Computed values

Q: What does PBEsol give for the (010) surface of ZnGaNO (Pmc21) (11.2 Å film)?
A: The surface energy is 1.44 J/m².